Computed values

GeSiTe3 [R-3] / DFT-HSE06 / net magnetization 0.00 μ_B/atom
AgZn2InS4 [I-42m] / r2SCAN+rVV10 / net magnetization 0.00 μ_B/atom